DFT results

formula	symmetry	functional	p-type zT_max at 600 K with κ_lat extrapolated from 300 K
CuPdSbS3	P212121	derived from AMSET without the carriers' screening of phonons (r2SCAN's bands fitted to HSE06's, with spin-orbit coupling), and from the phonons' Boltzmann equation (r2SCAN+rVV10)	0.56
Ge2SiSe6	C2/c	derived from AMSET without the carriers' screening of phonons (r2SCAN's bands fitted to HSE06's, with spin-orbit coupling), and from the phonons' Boltzmann equation (r2SCAN+rVV10)	0.357
Zn3Te2Se	Cc	derived from AMSET without the carriers' screening of phonons (r2SCAN's bands fitted to HSE06's, with spin-orbit coupling), and from the phonons' Boltzmann equation (r2SCAN+rVV10)	0.144
Ga4GeAs2Se	I-42m	derived from AMSET without the carriers' screening of phonons (r2SCAN's bands fitted to HSE06's, with spin-orbit coupling), and from the phonons' Boltzmann equation (r2SCAN+rVV10)	0.231
Cu2SiS3	Cmc21	derived from AMSET without the carriers' screening of phonons (r2SCAN's bands fitted to HSE06's, with spin-orbit coupling), and from the phonons' Boltzmann equation (r2SCAN)	0.276
Ba3NbAs3O	Pnma	derived from AMSET without the carriers' screening of phonons (r2SCAN's bands fitted to HSE06's, with spin-orbit coupling), and from the phonons' Boltzmann equation (r2SCAN+rVV10)	0.128
In2TeSe	P-6m2	derived from AMSET without the carriers' screening of phonons (r2SCAN's bands fitted to HSE06's, with spin-orbit coupling), and from the phonons' Boltzmann equation (r2SCAN+rVV10)	0.158
Cu2Al2Te3Se	C2	derived from AMSET without the carriers' screening of phonons (r2SCAN's bands fitted to HSE06's, with spin-orbit coupling), and from the phonons' Boltzmann equation (r2SCAN)	0.275
Be2PN3	Cmc21	derived from AMSET without the carriers' screening of phonons (r2SCAN's bands fitted to HSE06's, with spin-orbit coupling), and from the phonons' Boltzmann equation (r2SCAN)	0.0114
Al2S3	R-3c	derived from AMSET without the carriers' screening of phonons (r2SCAN's bands fitted to HSE06's, with spin-orbit coupling), and from the phonons' Boltzmann equation (r2SCAN)	0.118
Li2SnSeS2	Cmc21	derived from AMSET without the carriers' screening of phonons (r2SCAN's bands fitted to HSE06's, with spin-orbit coupling), and from the phonons' Boltzmann equation (r2SCAN+rVV10)	0.11
Cu2Ga2TeSe3	C2	derived from AMSET without the carriers' screening of phonons (r2SCAN's bands fitted to HSE06's, with spin-orbit coupling), and from the phonons' Boltzmann equation (r2SCAN)	0.315